First-principles data

- the gas-phase dissociative ionization e⁻ + SbHCl2 → SbHCl⁺ + Cl + 2 e⁻: CCSD(T)//ωB97X-D3(BJ) (remark: not checked against measurements) 0 K thermochemical threshold energy 11.69 eV